Relaxed structures from a DFT study of Cr on Ag's site at the 1/2⟨110⟩ edge dislocation in Ag (Fm-3m)

They can include metastable forms and reference structures, such as a clean host or a free molecule. Learned potentials proposed many of the starting structures, and made any amorphous part.

The defect in the dipole's cell (Ag743Cr, net moment 4.2 μB), relaxed in PBEsol with the first 500 atoms held:
744
Lattice="44.7243 0 0 0.0742 28.0606 2.4825 0 0 9.93" pbc="T T T"
Ag 2.851 1.278 0.74
Ag 5.831 1.37 0.713
Ag 8.823 1.406 0.7
Ag 11.834 1.407 0.698
Ag 14.84 1.382 0.706
Ag 21.371 8.113 0.733
Ag 38.652 0.923 0.821
Ag 41.619 1.02 0.801
Ag 44.594 1.149 0.772
Ag 2.205 8.219 0.763
Ag 18.615 8.267 0.823
Ag 4.942 8.344 0.886
Ag 15.89 8.344 0.969
Ag 7.666 8.354 1.034
Ag 10.408 8.318 1.119
Ag 13.159 8.323 1.093
Ag 7.291 3.689 1.427
Ag 10.323 3.689 1.405
Ag 13.361 3.683 1.412
Ag 16.388 3.652 1.448
Ag 1.283 3.509 1.516
Ag 19.396 3.549 1.497
Ag 4.277 3.631 1.471
Ag 28.517 10.221 1.529
Ag 31.339 10.193 1.513
Ag 34.165 10.188 1.512
Ag 36.99 10.206 1.524
Ag 39.812 10.262 1.542
Ag 34.188 3.17 1.587
Ag 37.128 3.201 1.586
Ag 40.073 3.27 1.574
Ag 43.03 3.377 1.551
Ag 25.702 10.288 1.553
Ag 22.903 10.407 1.585
Ag 42.62 10.367 1.566
Ag 0.684 10.513 1.605
Ag 20.121 10.562 1.635
Ag 39.712 17.345 1.584
Ag 3.462 10.659 1.667
Ag 6.243 10.733 1.748
Ag 17.342 10.686 1.708
Ag 42.49 17.479 1.653
Ag 0.55 17.631 1.697
Ag 3.353 17.748 1.724
Ag 6.171 17.817 1.743
Ag 14.646 17.824 1.748
Ag 9.02 10.729 1.817
Ag 11.79 10.718 1.832
Ag 14.562 10.723 1.789
Ag 8.997 17.844 1.758
Ag 11.822 17.844 1.761
Ag 8.808 5.973 2.09
Ag 11.844 5.965 2.076
Ag 14.892 5.957 2.115
Ag 17.975 5.896 2.209
Ag 5.738 5.956 2.161
Ag 41.464 5.625 2.344
Ag 23.972 5.651 2.331
Ag 44.409 5.737 2.311
Ag 21.005 5.773 2.288
Ag 2.676 5.865 2.253
Ag 38.246 19.675 2.345
Ag 29.819 5.511 2.363
Ag 32.726 5.492 2.366
Ag 35.631 5.503 2.367
Ag 38.542 5.545 2.361
Ag 26.904 5.562 2.354
Ag 35.565 12.558 2.35
Ag 38.371 12.588 2.378
Ag 41.173 12.672 2.41
Ag 43.964 12.809 2.443
Ag 7.437 27.154 2.445
Ag 10.408 27.176 2.444
Ag 13.383 27.163 2.445
Ag 2.026 12.96 2.481
Ag 18.78 12.996 2.5
Ag 4.818 13.067 2.527
Ag 40.976 19.775 2.482
Ag 40.269 26.726 2.541
Ag 43.249 26.849 2.509
Ag 1.503 26.981 2.479
Ag 4.472 27.089 2.455
Ag 7.614 13.105 2.576
Ag 10.404 13.104 2.605
Ag 13.193 13.098 2.594
Ag 15.985 13.076 2.55
Ag 43.745 19.926 2.555
Ag 1.839 20.052 2.575
Ag 4.688 20.14 2.578
Ag 7.549 20.188 2.581
Ag 10.413 20.203 2.584
Ag 13.275 20.193 2.583
Ag 37.287 26.649 2.564
Ag 1.36 1.215 3.238
Ag 4.34 1.331 3.207
Ag 7.325 1.394 3.187
Ag 10.328 1.41 3.181
Ag 13.339 1.399 3.183
Ag 16.335 1.353 3.197
Ag 31.307 7.837 3.17
Ag 34.17 7.833 3.171
Ag 25.595 7.933 3.179
Ag 28.447 7.867 3.174
Ag 37.033 7.854 3.174
Ag 39.893 7.911 3.177
Ag 22.768 8.042 3.195
Ag 42.737 8.008 3.181
Ag 0.821 8.142 3.21
Ag 36.953 14.933 3.188
Ag 39.749 14.986 3.238
Ag 37.169 0.891 3.308
Ag 40.134 0.966 3.295
Ag 43.105 1.082 3.269
Ag 19.987 8.192 3.252
Ag 3.578 8.291 3.299
Ag 42.539 15.107 3.282
Ag 0.601 15.26 3.319
Ag 17.251 8.322 3.375
Ag 6.304 8.363 3.445
Ag 3.395 15.386 3.351
Ag 6.198 15.457 3.383
Ag 9.004 15.478 3.409
Ag 11.808 15.476 3.415
Ag 14.612 15.46 3.395
Ag 0.195 22.325 3.434
Ag 3.134 22.431 3.405
Ag 6.052 22.502 3.391
Ag 8.961 22.537 3.387
Ag 11.866 22.54 3.388
Ag 14.774 22.515 3.392
Ag 14.527 8.338 3.522
Ag 41.941 22.197 3.485
Ag 9.034 8.334 3.572
Ag 11.785 8.315 3.603
Ag 38.895 22.092 3.571
Ag 5.781 3.67 3.93
Ag 8.806 3.692 3.894
Ag 11.843 3.686 3.887
Ag 14.876 3.675 3.91
Ag 41.549 3.32 4.047
Ag 44.516 3.442 4.017
Ag 2.778 3.575 3.977
Ag 17.894 3.609 3.955
Ag 27.108 10.249 4.022
Ag 29.928 10.204 4.002
Ag 32.752 10.188 3.993
Ag 35.578 10.193 3.999
Ag 38.402 10.228 4.015
Ag 24.3 10.341 4.05
Ag 41.218 10.309 4.035
Ag 38.321 17.31 4.025
Ag 35.658 3.181 4.069
Ag 38.599 3.23 4.064
Ag 44.016 10.436 4.065
Ag 21.511 10.482 4.09
Ag 2.073 10.59 4.115
Ag 41.101 17.405 4.104
Ag 18.733 10.634 4.151
Ag 4.852 10.708 4.189
Ag 15.952 10.715 4.233
Ag 43.88 17.557 4.16
Ag 1.949 17.695 4.195
Ag 4.76 17.789 4.216
Ag 7.584 17.835 4.234
Ag 10.41 17.846 4.244
Ag 13.234 17.837 4.239
Ag 43.327 24.556 4.23
Ag 1.575 24.684 4.197
Ag 4.529 24.784 4.176
Ag 7.472 24.844 4.168
Ag 10.412 24.866 4.168
Ag 13.353 24.854 4.169
Ag 7.633 10.738 4.27
Ag 10.406 10.721 4.314
Ag 13.175 10.72 4.3
Ag 40.337 24.427 4.273
Ag 16.433 5.937 4.64
Ag 7.278 5.972 4.6
Ag 10.327 5.968 4.559
Ag 13.363 5.963 4.571
Ag 19.499 5.839 4.736
Ag 4.199 5.92 4.693
Ag 28.363 5.532 4.842
Ag 31.273 5.498 4.847
Ag 34.178 5.494 4.849
Ag 37.086 5.52 4.848
Ag 25.441 5.602 4.827
Ag 40.001 5.581 4.837
Ag 22.495 5.708 4.795
Ag 42.932 5.678 4.812
Ag 1.173 5.801 4.769
Ag 34.163 12.555 4.823
Ag 36.968 12.568 4.845
Ag 39.773 12.623 4.877
Ag 42.57 12.736 4.909
Ag 0.633 12.886 4.944
Ag 39.609 19.711 4.902
Ag 2.988 27.04 4.948
Ag 5.954 27.127 4.931
Ag 14.869 27.143 4.93
Ag 8.922 27.17 4.926
Ag 11.896 27.174 4.927
Ag 3.421 13.022 4.986
Ag 17.383 13.045 5.007
Ag 6.216 13.094 5.035
Ag 42.354 19.851 5.01
Ag 38.779 26.68 5.037
Ag 41.759 26.784 5.008
Ag 44.739 26.916 4.976
Ag 9.01 13.107 5.078
Ag 11.798 13.101 5.087
Ag 14.588 13.092 5.058
Ag 0.425 19.994 5.052
Ag 3.261 20.101 5.06
Ag 6.118 20.168 5.062
Ag 8.981 20.199 5.065
Ag 11.844 20.201 5.067
Ag 14.705 20.178 5.064
Ag 44.594 1.149 5.736
Ag 2.851 1.278 5.705
Ag 5.831 1.37 5.678
Ag 8.823 1.406 5.665
Ag 11.834 1.407 5.663
Ag 14.84 1.382 5.671
Ag 29.877 7.848 5.654
Ag 32.739 7.832 5.652
Ag 35.602 7.84 5.655
Ag 27.019 7.895 5.659
Ag 38.464 7.878 5.658
Ag 24.177 7.982 5.667
Ag 41.318 7.954 5.66
Ag 21.371 8.113 5.698
Ag 44.147 8.07 5.673
Ag 2.206 8.219 5.728
Ag 38.352 14.95 5.695
Ag 41.145 15.039 5.744
Ag 38.651 0.923 5.786
Ag 41.619 1.02 5.766
Ag 18.615 8.267 5.788
Ag 43.932 15.184 5.784
Ag 1.997 15.329 5.818
Ag 4.796 15.429 5.849
Ag 4.942 8.344 5.851
Ag 15.89 8.344 5.934
Ag 16.013 15.44 5.86
Ag 7.601 15.472 5.88
Ag 10.407 15.479 5.898
Ag 13.21 15.471 5.89
Ag 43.437 22.262 5.939
Ag 1.668 22.382 5.9
Ag 4.594 22.471 5.879
Ag 7.507 22.523 5.871
Ag 10.414 22.542 5.87
Ag 13.32 22.531 5.872
Ag 7.666 8.354 5.999
Ag 40.428 22.137 6.005
Ag 10.408 8.318 6.084
Ag 13.159 8.323 6.058
Ag 4.277 3.631 6.436
Ag 7.291 3.689 6.392
Ag 10.324 3.689 6.37
Ag 13.361 3.683 6.378
Ag 16.388 3.652 6.413
Ag 40.073 3.27 6.54
Ag 43.03 3.377 6.516
Ag 1.283 3.509 6.481
Ag 19.396 3.549 6.462
Ag 28.517 10.221 6.494
Ag 31.34 10.193 6.478
Ag 34.165 10.188 6.477
Ag 36.99 10.206 6.489
Ag 25.702 10.289 6.518
Ag 39.812 10.262 6.507
Ag 42.62 10.367 6.531
Ag 39.712 17.345 6.549
Ag 34.188 3.17 6.552
Ag 37.128 3.201 6.55
Ag 22.903 10.407 6.55
Ag 0.684 10.512 6.57
Ag 20.121 10.562 6.6
Ag 3.462 10.659 6.632
Ag 42.49 17.479 6.618
Ag 8.942 24.859 6.65
Ag 6.243 10.733 6.713
Ag 17.343 10.687 6.673
Ag 0.55 17.631 6.662
Ag 3.353 17.748 6.689
Ag 6.171 17.817 6.708
Ag 8.997 17.844 6.723
Ag 11.822 17.844 6.725
Ag 14.646 17.824 6.713
Ag 41.834 24.489 6.733
Ag 0.092 24.622 6.695
Ag 3.054 24.738 6.667
Ag 6.001 24.819 6.653
Ag 14.825 24.834 6.654
Ag 11.883 24.864 6.651
Ag 9.02 10.73 6.781
Ag 11.79 10.718 6.797
Ag 14.563 10.723 6.754
Ag 38.835 24.379 6.779
Ag 11.843 5.965 7.041
Ag 5.738 5.956 7.126
Ag 8.807 5.973 7.055
Ag 14.893 5.957 7.08
Ag 2.676 5.865 7.218
Ag 17.974 5.896 7.174
Ag 29.819 5.511 7.328
Ag 32.726 5.492 7.331
Ag 35.631 5.503 7.332
Ag 38.542 5.546 7.326
Ag 26.904 5.562 7.319
Ag 41.464 5.625 7.309
Ag 23.972 5.651 7.296
Ag 44.409 5.737 7.276
Ag 21.005 5.773 7.252
Ag 35.565 12.558 7.314
Ag 38.371 12.589 7.343
Ag 38.246 19.675 7.31
Ag 41.173 12.673 7.375
Ag 43.964 12.809 7.408
Ag 2.026 12.96 7.446
Ag 40.976 19.775 7.447
Ag 1.503 26.981 7.444
Ag 4.472 27.089 7.42
Ag 7.437 27.154 7.41
Ag 10.408 27.176 7.409
Ag 13.383 27.163 7.411
Ag 18.78 12.996 7.465
Ag 4.818 13.067 7.492
Ag 7.614 13.105 7.541
Ag 15.985 13.076 7.515
Ag 43.745 19.926 7.52
Ag 1.839 20.052 7.54
Ag 4.688 20.14 7.543
Ag 7.549 20.188 7.546
Ag 10.413 20.203 7.549
Ag 13.275 20.193 7.548
Ag 37.287 26.649 7.529
Ag 40.269 26.726 7.506
Ag 43.249 26.849 7.474
Ag 10.404 13.104 7.57
Ag 13.192 13.098 7.559
Ag 10.327 1.41 8.146
Ag 13.339 1.398 8.148
Ag 31.307 7.837 8.135
Ag 34.17 7.833 8.136
Ag 25.595 7.933 8.144
Ag 28.447 7.867 8.139
Ag 37.033 7.854 8.139
Ag 39.893 7.911 8.141
Ag 42.737 8.008 8.146
Ag 43.105 1.082 8.234
Ag 1.36 1.215 8.203
Ag 4.34 1.331 8.172
Ag 7.325 1.394 8.152
Ag 16.335 1.353 8.162
Ag 22.768 8.043 8.16
Ag 0.821 8.142 8.175
Ag 19.987 8.192 8.217
Ag 36.954 14.932 8.153
Ag 39.749 14.986 8.203
Ag 42.539 15.107 8.247
Ag 37.169 0.891 8.273
Ag 40.134 0.966 8.26
Ag 3.578 8.291 8.264
Ag 17.251 8.322 8.34
Ag 0.601 15.26 8.284
Ag 3.395 15.386 8.316
Ag 6.198 15.457 8.348
Ag 6.304 8.363 8.41
Ag 9.004 15.478 8.374
Ag 11.808 15.476 8.38
Ag 14.612 15.46 8.36
Ag 41.941 22.198 8.45
Ag 0.196 22.325 8.399
Ag 3.134 22.43 8.37
Ag 6.052 22.502 8.356
Ag 8.961 22.537 8.352
Ag 11.866 22.54 8.353
Ag 14.774 22.515 8.357
Ag 9.034 8.333 8.537
Ag 14.527 8.338 8.487
Ag 38.895 22.092 8.536
Ag 11.785 8.315 8.568
Ag 2.778 3.575 8.942
Ag 17.894 3.609 8.92
Ag 5.782 3.67 8.895
Ag 8.805 3.692 8.86
Ag 11.843 3.686 8.852
Ag 14.877 3.675 8.874
Ag 35.658 3.181 9.034
Ag 38.599 3.23 9.029
Ag 41.55 3.319 9.012
Ag 44.516 3.442 8.982
Ag 27.108 10.249 8.987
Ag 29.928 10.204 8.967
Ag 32.752 10.188 8.958
Ag 35.578 10.193 8.964
Ag 38.402 10.228 8.98
Ag 24.3 10.341 9.015
Ag 41.218 10.309 9
Ag 44.016 10.436 9.03
Ag 38.321 17.309 8.989
Ag 21.51 10.483 9.055
Ag 2.073 10.59 9.08
Ag 18.732 10.634 9.116
Ag 41.101 17.405 9.068
Ag 43.88 17.557 9.124
Ag 4.529 24.783 9.141
Ag 7.472 24.844 9.133
Ag 10.413 24.866 9.133
Ag 13.353 24.854 9.134
Ag 4.852 10.708 9.154
Ag 7.633 10.737 9.235
Ag 15.952 10.715 9.198
Ag 1.949 17.695 9.159
Ag 4.761 17.789 9.18
Ag 7.584 17.835 9.198
Ag 10.41 17.847 9.208
Ag 13.234 17.837 9.203
Ag 40.337 24.427 9.238
Ag 43.327 24.556 9.195
Ag 1.575 24.684 9.162
Ag 10.405 10.721 9.279
Ag 13.175 10.721 9.265
Ag 10.328 5.968 9.524
Ag 13.363 5.963 9.535
Ag 16.434 5.937 9.606
Ag 7.278 5.973 9.566
Ag 1.173 5.801 9.734
Ag 19.5 5.839 9.701
Ag 4.199 5.92 9.658
Ag 28.363 5.532 9.807
Ag 31.273 5.498 9.812
Ag 34.178 5.494 9.814
Ag 37.086 5.52 9.813
Ag 25.441 5.602 9.792
Ag 40.001 5.581 9.802
Ag 22.495 5.708 9.76
Ag 42.932 5.678 9.777
Ag 34.163 12.555 9.788
Ag 36.968 12.568 9.81
Ag 39.773 12.623 9.842
Ag 42.57 12.736 9.874
Ag 0.633 12.886 9.909
Ag 39.609 19.711 9.866
Ag 44.739 26.916 9.94
Ag 2.988 27.04 9.912
Ag 5.954 27.127 9.895
Ag 14.869 27.143 9.894
Ag 8.921 27.17 9.89
Ag 11.896 27.174 9.892
Ag 3.421 13.022 9.951
Ag 17.383 13.045 9.972
Ag 6.216 13.094 10
Ag 9.01 13.106 10.043
Ag 14.588 13.092 10.023
Ag 42.354 19.851 9.974
Ag 0.425 19.994 10.016
Ag 3.261 20.101 10.024
Ag 6.118 20.168 10.026
Ag 8.981 20.199 10.029
Ag 11.844 20.201 10.031
Ag 14.705 20.178 10.028
Ag 38.779 26.68 10.001
Ag 41.759 26.784 9.972
Ag 11.798 13.101 10.052
Ag 29.877 7.848 10.619
Ag 32.739 7.832 10.617
Ag 35.602 7.84 10.62
Ag 27.019 7.895 10.624
Ag 38.464 7.878 10.623
Ag 24.177 7.982 10.632
Ag 41.318 7.954 10.625
Ag 44.147 8.07 10.638
Ag 38.352 14.95 10.66
Ag 41.145 15.039 10.708
Ag 43.932 15.184 10.748
Ag 1.997 15.329 10.782
Ag 4.796 15.429 10.813
Ag 16.014 15.439 10.824
Ag 7.601 15.472 10.844
Ag 4.595 22.471 10.843
Ag 7.507 22.523 10.835
Ag 10.414 22.542 10.834
Ag 13.32 22.531 10.836
Ag 10.406 15.479 10.862
Ag 13.21 15.471 10.854
Ag 43.437 22.262 10.903
Ag 1.668 22.382 10.864
Ag 40.428 22.137 10.969
Ag 3.054 24.739 11.631
Ag 6.002 24.819 11.617
Ag 14.825 24.834 11.618
Ag 8.943 24.859 11.614
Ag 11.883 24.864 11.615
Ag 38.835 24.379 11.743
Ag 41.834 24.489 11.697
Ag 0.092 24.622 11.659
Ag 17.828 1.309 0.728
Ag 26.768 0.944 0.817
Ag 29.738 0.88 0.826
Ag 32.713 0.858 0.827
Ag 35.686 0.871 0.828
Ag 23.795 1.051 0.794
Ag 20.813 1.186 0.761
Ag 22.385 3.412 1.539
Ag 28.304 3.214 1.581
Ag 31.247 3.175 1.585
Ag 25.353 3.294 1.567
Ag 25.833 17.374 1.585
Ag 23.055 17.517 1.653
Ag 20.269 17.664 1.696
Ag 17.464 17.769 1.726
Ag 32.772 19.719 2.148
Ag 30.025 19.703 2.204
Ag 35.52 19.691 2.204
Ag 32.761 12.556 2.338
Ag 27.299 19.71 2.343
Ag 27.155 12.611 2.386
Ag 29.958 12.569 2.353
Ag 24.357 12.707 2.422
Ag 21.568 12.853 2.458
Ag 24.575 19.815 2.485
Ag 25.291 26.752 2.536
Ag 22.308 26.883 2.502
Ag 19.327 27.014 2.47
Ag 16.355 27.111 2.451
Ag 21.804 19.961 2.551
Ag 18.984 20.08 2.573
Ag 16.135 20.155 2.579
Ag 31.276 26.629 2.572
Ag 34.289 26.624 2.572
Ag 28.275 26.664 2.562
Ag 19.32 1.252 3.226
Ag 31.374 14.934 3.153
Ag 34.161 14.929 3.152
Ag 25.788 15.015 3.243
Ag 28.582 14.951 3.191
Ag 28.253 0.906 3.306
Ag 31.225 0.866 3.309
Ag 34.2 0.859 3.31
Ag 25.283 0.992 3.289
Ag 22.304 1.119 3.261
Ag 22.999 15.146 3.287
Ag 20.211 15.298 3.324
Ag 17.415 15.407 3.359
Ag 20.631 22.358 3.431
Ag 17.692 22.455 3.404
Ag 23.625 22.232 3.485
Cr 26.656 22.106 3.567
Ag 29.718 22.076 3.645
Ag 32.777 22.068 3.677
Ag 35.818 22.06 3.653
Ag 32.771 17.315 3.919
Ag 35.542 17.3 3.948
Ag 23.872 3.349 4.037
Ag 20.892 3.482 4.003
Ag 27.222 17.336 4.025
Ag 30 17.312 3.95
Ag 26.83 3.25 4.058
Ag 29.776 3.19 4.066
Ag 32.718 3.168 4.069
Ag 24.443 17.439 4.104
Ag 21.664 17.594 4.159
Ag 18.869 17.723 4.195
Ag 16.056 17.802 4.22
Ag 22.227 24.59 4.225
Ag 19.253 24.715 4.192
Ag 16.298 24.805 4.175
Ag 31.258 24.347 4.345
Ag 34.298 24.342 4.346
Ag 25.234 24.446 4.265
Ag 28.219 24.358 4.31
Ag 37.328 24.351 4.318
Ag 31.396 19.715 4.644
Ag 34.149 19.71 4.644
Ag 28.657 19.7 4.747
Ag 31.36 12.56 4.825
Ag 36.885 19.673 4.751
Ag 28.556 12.585 4.85
Ag 25.754 12.652 4.886
Ag 22.961 12.776 4.921
Ag 25.941 19.744 4.901
Ag 17.84 27.068 4.941
Ag 20.174 12.93 4.96
Ag 23.194 19.886 5.007
Ag 20.399 20.026 5.048
Ag 26.782 26.702 5.033
Ag 23.799 26.816 5.002
Ag 20.816 26.952 4.968
Ag 17.562 20.123 5.059
Ag 29.773 26.641 5.051
Ag 32.782 26.624 5.055
Ag 35.791 26.631 5.052
Ag 32.768 14.932 5.63
Ag 35.557 14.927 5.649
Ag 20.813 1.186 5.726
Ag 17.828 1.309 5.692
Ag 29.979 14.938 5.651
Ag 27.185 14.974 5.699
Ag 24.392 15.073 5.748
Ag 26.768 0.945 5.781
Ag 29.738 0.881 5.791
Ag 32.712 0.858 5.792
Ag 35.686 0.87 5.792
Ag 23.795 1.052 5.759
Ag 21.605 15.224 5.788
Ag 18.814 15.36 5.824
Ag 22.113 22.296 5.933
Ag 19.158 22.411 5.898
Ag 16.232 22.489 5.879
Ag 25.132 22.17 5.993
Ag 28.182 22.087 6.092
Ag 37.354 22.066 6.1
Ag 31.259 22.069 6.151
Ag 34.294 22.064 6.154
Ag 31.386 17.315 6.41
Ag 34.156 17.309 6.409
Ag 28.304 3.215 6.547
Ag 25.353 3.294 6.532
Ag 22.385 3.413 6.504
Ag 28.613 17.314 6.466
Ag 36.931 17.296 6.466
Ag 31.248 3.175 6.55
Ag 25.831 17.372 6.551
Ag 23.055 17.516 6.617
Ag 20.269 17.665 6.661
Ag 17.464 17.769 6.691
Ag 23.722 24.519 6.725
Ag 20.737 24.656 6.689
Ag 17.774 24.765 6.664
Ag 32.778 24.345 6.832
Ag 35.815 24.342 6.818
Ag 26.721 24.403 6.776
Ag 29.74 24.352 6.815
Ag 32.773 19.719 7.112
Ag 30.026 19.702 7.168
Ag 35.52 19.691 7.169
Ag 29.958 12.569 7.318
Ag 32.761 12.556 7.303
Ag 27.3 19.698 7.309
Ag 27.155 12.611 7.35
Ag 24.356 12.707 7.386
Ag 21.568 12.853 7.423
Ag 24.571 19.809 7.444
Ag 19.327 27.015 7.436
Ag 16.355 27.111 7.416
Ag 21.802 19.961 7.516
Ag 18.984 20.08 7.538
Ag 16.135 20.155 7.544
Ag 31.276 26.629 7.536
Ag 34.288 26.624 7.537
Ag 28.275 26.665 7.527
Ag 25.29 26.754 7.501
Ag 22.307 26.883 7.466
Ag 31.374 14.935 8.118
Ag 34.162 14.929 8.117
Ag 22.304 1.118 8.226
Ag 19.32 1.252 8.191
Ag 28.582 14.949 8.156
Ag 25.788 15.012 8.208
Ag 28.253 0.906 8.27
Ag 31.225 0.865 8.274
Ag 34.2 0.86 8.275
Ag 25.283 0.992 8.254
Ag 22.999 15.146 8.252
Ag 20.211 15.298 8.289
Ag 17.415 15.407 8.324
Ag 23.611 22.231 8.447
Ag 20.632 22.358 8.396
Ag 17.693 22.455 8.369
Ag 26.656 22.117 8.531
Ag 29.735 22.073 8.616
Ag 32.776 22.068 8.642
Ag 35.818 22.06 8.618
Ag 30.001 17.312 8.915
Ag 32.772 17.316 8.884
Ag 35.542 17.3 8.913
Ag 26.83 3.249 9.023
Ag 29.776 3.189 9.032
Ag 32.718 3.168 9.034
Ag 23.872 3.349 9.002
Ag 20.893 3.481 8.967
Ag 27.222 17.332 8.99
Ag 24.443 17.438 9.069
Ag 21.664 17.594 9.124
Ag 16.298 24.805 9.14
Ag 18.869 17.723 9.159
Ag 16.056 17.801 9.185
Ag 25.22 24.455 9.235
Ag 22.228 24.589 9.189
Ag 19.253 24.715 9.157
Ag 31.259 24.348 9.31
Ag 34.298 24.343 9.311
Ag 28.228 24.368 9.283
Ag 37.328 24.351 9.283
Ag 31.397 19.716 9.609
Ag 34.149 19.71 9.609
Ag 28.661 19.691 9.715
Ag 36.885 19.673 9.716
Ag 28.556 12.584 9.816
Ag 31.36 12.56 9.789
Ag 25.754 12.65 9.852
Ag 22.961 12.776 9.887
Ag 20.174 12.93 9.925
Ag 25.938 19.737 9.865
Ag 20.816 26.951 9.933
Ag 17.839 27.069 9.907
Ag 23.194 19.885 9.972
Ag 20.398 20.026 10.013
Ag 17.562 20.123 10.024
Ag 29.773 26.642 10.016
Ag 32.782 26.624 10.02
Ag 35.791 26.631 10.017
Ag 26.782 26.703 9.998
Ag 23.799 26.816 9.967
Ag 29.98 14.937 10.616
Ag 32.768 14.932 10.595
Ag 35.557 14.927 10.614
Ag 27.185 14.973 10.664
Ag 24.392 15.073 10.713
Ag 21.606 15.224 10.754
Ag 18.814 15.36 10.789
Ag 16.232 22.489 10.844
Ag 22.117 22.296 10.903
Ag 19.159 22.411 10.862
Ag 25.141 22.166 10.973
Ag 28.189 22.083 11.068
Ag 31.26 22.069 11.121
Ag 34.294 22.064 11.119
Ag 37.354 22.066 11.065
Ag 28.613 17.312 11.431
Ag 31.386 17.316 11.375
Ag 34.156 17.31 11.374
Ag 36.931 17.296 11.43
Ag 17.774 24.765 11.629
Ag 23.722 24.519 11.693
Ag 20.739 24.655 11.654
Ag 32.779 24.346 11.797
Ag 35.815 24.342 11.783
Ag 26.725 24.395 11.754
Ag 29.741 24.352 11.781
